Simulation summary

crystal; space group; system; method; result
Ag7Hg(AsO4)(SO4)Te2; P21; -; r²SCAN; volume 16.9 Å³/atom
(001)-oriented Hf4Zr7TaN12 surface; C2/m; sites: 2; RPA, on RPBE's structures; adsorption energy of CO in the RPA -0.47 eV
K2MoO3(SO4); Cc; -; r²SCAN; net moment 0.00 μB/atom
Ba39TcBi16O16; Fmm2; -; r2SCAN+rVV10; bulk modulus 37 GPa
LaAs2; P21/c; elements: metals; PBEsol; energy of the cheapest swap of two unlike atoms 2.62 eV
Co4Ni3Sn7; P6/mmm; (0001) surface, slab: large; r²SCAN; "adsorption energy of H by r2SCAN -0.68 eV; adsorption energy of S by r2SCAN -1.44 eV; adsorption energy of H less that of S by r2SCAN 0.76 eV"
(010)-oriented ScPt2In2 surface; Pmmn; -; r²SCAN; work function 4.01 eV
Pt10Au3Hg2B2; P31m; -; LDA; "shear modulus 42 GPa; Young's modulus 118 GPa"
Pd6InSnB; F-43m; -; r²SCAN; bulk modulus 161 GPa
Ba3Bi2O8; R-3m; -; PBEsol; volume 18.2 Å³/atom
K2ZnO2; Ibam; -; HSE06; calculated least direct gap 3.71 eV
Pb2(BF4)F3; R-3m; -; r2SCAN+rVV10; energy of formation -2.71 eV/atom
NaNbMo2S6; P-3; -; r2SCAN+rVV10; net moment 0.00 μB/atom
(001)-oriented LiLu2CuSe4 surface; P21/c; -; r²SCAN; surface energy 0.54 J/m2
AgZnInTe3; Cm; -; HSE06; calculated least direct gap 1.01 eV
monoclinic NiP2; C2/c; -; r²SCAN; bulk modulus 120 GPa